Simulation summary

A neutral Hf-on-Te antisite defect in hafnium niobium telluride Hf2NbTe2 (space group No. 139) (25-atom cell, from the pure elements) was studied in rev-vdW-DF2, where its formation energy equals 2.77 eV. A neutral O vacancy (site 1 of 3) in K2TaNbO6 (space group Imm2) (30-atom cell, from the pure elements) was studied in MACE-MPA-0 (machine-learned potential), where its formation energy equals 4.79 eV. Within GGA-PBEsol, a neutral Rh-on-La antisite in LaYRh4Si4 (space group P4/mmm) (40-atom cell, from the pure elements) is found to have a formation energy of 3.00 eV. Within TPSS, a neutral Al-on-Ti antisite defect in hafnium titanium aluminum carbide Hf4Ti2Al3C3 (space group No. 15) (24-atom cell, from the pure elements) (remark: doubtful: it includes the strain energy of another functional's geometry) is found to have a formation energy of 2.07 eV. Within GGA-PBEsol, a neutral Si vacancy (site 7 of 8) in GeSi4C2 (space group No. 8) (42-atom cell, from the pure elements) is found to have a formation energy of 1.41 eV. Within r²SCAN, a neutral Ru-on-Ga antisite defect in intermetallic Sc3RuCo2Ga3 (space group No. 157) (27-atom cell, from the pure elements) is found to have a formation energy of 1.35 eV. A neutral Au-on-Pd antisite defect (site 2 of 5) in intermetallic NbPd14Au (space group No. 123) (32-atom cell, from the pure elements) was studied in optB88-vdW (remark: doubtful: it includes the strain energy of another functional's geometry), where its formation energy equals -0.08 eV. A neutral H interstitial defect in calcium lead sulfide CaPb4S5 (space group No. 87) (40-atom cell, from the pure elements) was studied in r²SCAN (remark: doubtful), where its formation energy equals 1.56 eV.